DFT results

crystal, system, method, remark, result
2H-stacked MoSe2 (P63/mmc) in which hafnium substitutes for 4.17% of the molybdenum atoms (impurity density 6.7×10²⁰ cm⁻³), "layered bulk crystal, periodically repeated neutral dopants, lattice parameters fixed at the undoped r2SCAN+rVV10 values", r2SCAN on r2SCAN+rVV10 geometries, not checked against measurements, "change in Fermi level penetration into the valence band caused by the spin–orbit interaction (undoped host, rigid-band model, matched hole concentration) -0.019 eV"
"W-substituted rutile GeO2 (P42/mnm) ([W] = 2.2×10²¹ cm⁻³, 6.25% of Ge sites)", "periodic array of neutral dopants, at the undoped r2SCAN lattice, site symmetry mmm", r2SCAN, "not checked against measurements; another form is close in energy, and other methods may prefer it; dopant states pin the Fermi level, so the carrier count is an estimate", "shift of the Fermi level relative to the conduction band edge due to spin-orbit coupling (rigid-band undoped host, same electron count) 0.000 eV"
F-43m BAs with [C_B] = 1.1×10²¹ cm⁻³ (3.12% of B sites), "periodically repeated neutral dopants, lattice constants fixed at the undoped r2SCAN values", r2SCAN, not checked against measurements, "shift of the Fermi level relative to the conduction band edge due to spin-orbit coupling (rigid-band undoped host, same electron count) 0.000 eV"
"1.4×10²¹ cm⁻³ Zn-doped GaAlAs2 (P-4m2 host, Al-site dopant fraction 12.5%)", "neutral dopants arranged periodically in an ordered alloy, cell fixed to the undoped r2SCAN cell", r2SCAN, not checked against measurements, "change in Fermi level penetration into the valence band caused by the spin–orbit interaction (undoped host, rigid-band model, matched hole concentration) 0.094 eV"
sulfur-doped AlAs (F-43m) with a dopant concentration of 3.4×10²⁰ atoms/cm³ (1.56% of the arsenic replaced), "periodically repeated neutral dopants, lattice constants fixed at the undoped r2SCAN values", r2SCAN, not checked against measurements, "shift of the Fermi level relative to the conduction band edge due to spin-orbit coupling (rigid-band undoped host, same electron count) 0.000 eV"